CuScY, thin film exposing the (110) face, about 12 Å thick, orientation given in the ordered crystal's axes, with silver in place of the outermost copper; HSE06 hybrid DFT; work function Φ: 3.2 eV